At the PBEsol level, a Ti vacancy in a stack of monoclinic HfO2(001) between TiN(111) electrodes (6.3×10¹³ cm⁻² in the electrode's outermost atomic plane at interface 1, on a site with bonds to 1 Hf, 3 N and 1 O) (remark: one site in one model; the defect moves or rebonds away from this site; not checked against measurements) shows a defect formation energy at the electrode's E<sub>F</sub>, with hcp Ti as the Ti reservoir of 2.18 eV.
At the HSE06 level, V_O in a monoclinic-HfO<sub>2</sub>(001) stack between Ti<sub>3</sub>AlC(001) electrodes (site in the monoclinic-phase HfO<sub>2</sub> film with 4 Hf bonds, 9.3 Å from the electrode's outermost plane at interface 2, 7.5×10¹³ cm⁻²) (remark: one site in one model; includes a false magnetism of the electrode; not checked against measurements) shows a defect formation energy for electrons exchanged with the electrode Fermi level, with respect to O<sub>2</sub> molecules of 6.49 eV, an oxygen scavenging energy of this site, with the O ending as an interstitial in the electrode interior (negative = favorable) of 2.50 eV, an energy cost of moving oxygen from this site into an existing carbon vacancy in the electrode (negative when favourable) of 1.22 eV and an O transfer energy from this site to the nearer interface (negative = favourable) of 1.18 eV.
At the HSE06 level, an O vacancy in a stack of monoclinic HfO<sub>2</sub>(010) sandwiched between Mo(110) electrodes (site in the monoclinic-phase HfO<sub>2</sub> film with 4 Hf bonds, 4.1 Å from the electrode's outermost plane at interface 2, 9.4×10¹³ cm⁻²) (remark: one site in one model; only metastable here; not checked against measurements) shows a defect formation energy for electrons exchanged with the electrode Fermi level, with respect to O<sub>2</sub> molecules of 6.22 eV, an oxygen scavenging energy of this site, with the O ending as an interstitial in the electrode interior (negative = favorable) of 5.74 eV and an O transfer energy from this site to the nearer interface (negative = favourable) of 1.50 eV.